Simulation summary

pristine anatase TiO2(101), C atom (bonded to H, 2 C and Co; one of 5 alike) of intact adsorbed CoCp(CO)2, coverage 0.86 per nm² by r2SCAN+rVV10 -> bond distance R(C–H) 1.08 Å, shortest C–C bond length 1.41 Å, longest C-C bond distance 1.44 Å, bond distance R(C–Co) 2.10 Å, vertical distance above the highest heavy atom of the adsorbate-free surface 2.7 Å
bare zinc-blende ZnS(110), C atom (bonded to H and 2 C; one of 5 alike) of intact adsorbed aniline, coverage 0.82 per nm² by r2SCAN+rVV10 -> bond distance R(C–H) 1.08 Å, bond length d(C-C) 1.39 Å, vertical distance above the highest heavy atom of the adsorbate-free surface 3.1 Å
pristine β-Si3N4(10-10), C atom (in C6H17HfN3; bonded to 2 H and N, and to N of the surface) of reacted Hf(NMe2)4 (split into C6H17HfN3 (on N and Si), H (on N) and C2H6N (on Si)), coverage 0.76 per nm² by r2SCAN+rVV10 (remark: other products may be lower) -> bond distance R(C–H) 1.10 Å, bond distance R(C–N) 1.45 Å, carbon–nitrogen bond distance to the surface 1.46 Å, vertical distance above the highest heavy atom of the adsorbate-free surface 1.4 Å
ZrO2(-111) (monoclinic, hydroxylated, bridging OH at 4.5 nm⁻²), C atom (bonded to 3 H and S) of intact adsorbed MeSH, coverage 0.75 per nm² by r2SCAN+rVV10 (remark: at best metastable, as a reacted form is lower) -> bond distance R(C–H) 1.09 Å, bond distance R(C–S) 1.81 Å, vertical distance above the highest heavy atom of the adsorbate-free surface 2.0 Å
clean Si0.5Ge0.5(100)-p(2×2) with buckled dimers, C atom (bonded to 3 H and C; one of 2 alike) of intact adsorbed iPrOH, coverage 0.82 per nm² by r2SCAN+rVV10 (remark: one random arrangement of the alloy) -> bond distance R(C–H) 1.09 Å, bond length d(C-C) 1.50 Å, vertical distance above the highest heavy atom of the adsorbate-free surface 1.9 Å